Computed values

Crystal  System  Method  Remark  Conduction band minimum below the vacuum level [eV]
ordered GaSe0.5S0.5  two-dimensional structure, bilayer, parallel stacking, S above a hollow site  r²SCAN+rVV10  doubtful  3.69